DFT results

Formula  Space group  Case  Functional  Remark  Spin density integrated over the atom's Voronoi cell [electrons]
4H-silicon carbide  No. 186  H–Si defect pair (Hᵢ–Si_C), 4H polytype, charge 0, spin 1/2, on the hexagonal site of C, about Cs symmetry, nucleus: Si with 1 H at 1.66 Å and 4 Si at 2.15 to 2.19 Å, part of the defect, 1.66 Å from the atom with the most spin  PBEsol on HSE06 geometries  this charge is never the stable one  0.126
diamond cubic Si  Fd-3m  Pt on Si's site next to interstitial O, charge -1, spin 1/2, about Cs symmetry, nucleus: Si with 4 Si at 2.32 to 2.37 Å, 3.86 Å from the atom with the most spin, mean of 2 alike  PBEsol on HSE06 geometries  not a gapped ground state in this method; sensitive to the k-mesh  0.015
zinc-blende gallium arsenide  No. 216  Ga-site vacancy (V_Ga), charge 0, spin 3/2, about C3v symmetry, nucleus: Ga with 4 As at 2.45 to 2.46 Å, 6.19 Å from the atom with the most spin, mean of 3 alike  PBEsol on HSE06 geometries  not a gapped ground state in this method  0.011
zinc-blende SiGe  F-43m  interstitial F, an ordered alloy, charge 0, spin 1/2, about Cs symmetry, nucleus: Si with 4 Ge at 2.40 to 2.41 Å, 5.99 Å from the atom with the most spin, mean of 6 alike  PBEsol on HSE06 geometries  this charge is never the stable one  0.009
β-Si3N4  P63/m  Al on Si's site, charge 0, spin 1/2, about Cs symmetry, nucleus: Si with 4 N at 1.73 to 1.74 Å, 3.36 Å from the atom with the most spin, mean of 4 alike  PBEsol on HSE06 geometries  -  0.001
monoclinic hafnium oxide  -  H–La defect pair (Hᵢ–La_Hf), charge -1, spin 1/2, about C1 symmetry, nucleus: La with 7 O at 2.24 to 2.48 Å and 1 H at 2.83 Å, part of the defect, 3.51 Å from the atom with the most spin  PBEsol on HSE06 geometries  this charge is never the stable one  0.005
rutile titanium dioxide  No. 136  O-site vacancy (V_O), charge 0, spin 1, about C1 symmetry, nucleus: O with 3 Ti at 1.88 to 1.98 Å, 5.8 Å from the atom with the most spin  r2SCAN on HSE06 geometries  -  0.013
HfSiO4  I41/amd  N on O's site next to a vacancy of O, charge 0, spin 1/2, about Cs symmetry, nucleus: Si with 1 N at 1.63 Å and 2 O at 1.64 Å, with the most spin  PBEsol on HSE06 geometries  this charge is never the stable one  0.424
monoclinic zirconia  No. 14  substitutional Al on the Zr site (Al_Zr), charge 0, spin 1/2, about C1 symmetry, nucleus: O with 3 Zr at 2.05 to 2.20 Å, 2.77 Å from the atom with the most spin  r2SCAN on HSE06 geometries  a lower, rearranged state exists  0.051
alpha-quartz silica  No. 154  C–Al defect pair (C_Si–Al_Si), charge 0, spin 1/2, about C1 symmetry, nucleus: C with 3 O at 1.24 to 1.30 Å, part of the defect, 2.52 Å from the atom with the most spin  r2SCAN on HSE06 geometries  -  -0.001
ordered Hf₀.₅Zr₀.₅O₂  No. 7  substitutional C on the O site (C_O), polar orthorhombic phase, Hf and Zr in alternate (001) planes, charge -1, spin 1/2, on the O site with 2 Hf and 2 Zr at a mean 2.19 Å, about C1 symmetry, nucleus: Hf with 6 O at 2.08 to 2.31 Å and 1 C at 2.23 Å, 2.23 Å from the atom with the most spin  PBEsol on HSE06 geometries  this charge is never the stable one  0.035
bixbyite indium oxide  No. 206  vacancy–Mg defect pair (V_In–Mg_In), charge -1, spin 1/2, on the In site with 6 O at a mean 2.18 Å and the In site with 6 O at a mean 2.19 Å, about C1 symmetry, nucleus: O with 1 O at 1.31 Å and 1 In at 2.47 Å, with the most spin  r2SCAN on HSE06 geometries  -  0.503